* bare Cu(111), reaction Ru(tmm)(CO)3 → Ru(tmm)(CO)2* + CO* (Ru(tmm)(CO)3 = tricarbonyl(trimethylenemethane)ruthenium) at a full inhibitor layer of aniline (bound by aniline → C6H6N* + ½ H2; 5.4 per nm²), less one molecule per cell,, 1.48 nm² cell, gas at 10 Pa: transition-state theory on rev-vdW-DF2//r²SCAN+rVV10 (remark: not checked against measurements; a surface atom is drawn up, over an unknown barrier; from a constrained structure, not a true saddle; the final products' energy is unknown; with estimated vibrations) base-10 logarithm of the per-site net rate in s⁻¹ at 150 °C, assuming no competing reactions -33.4, base-10 logarithm of the per-site net rate in s⁻¹ at 250 °C, assuming no competing reactions -27.1, base-10 logarithm of the per-site net rate in s⁻¹ at 350 °C, assuming no competing reactions -22.8
* amorphous SiO<sub>2</sub> network averaging 1/6 OH group per Si atom (model stoichiometry Si<sub>36</sub>O<sub>75</sub>H<sub>6</sub>), reaction Si-OH + HF → Si-F + H2O of one molecule with one Si-OH bond, at a representative 1.61 Å Si–O bond, with the attacked Si coordinated by 4 O, and the leaving O by 1 H and 1 Si at 119° to that bond: r²SCAN+rVV10 (remark: the glass is a bond-switching model) ΔE<sub>ZPE</sub> (free gas + empty glass → pre-reactive complex) 0.08 eV, reaction zero-point correction ΔZPE (vs. free gas and empty glass, by-product outgassed) 0.01 eV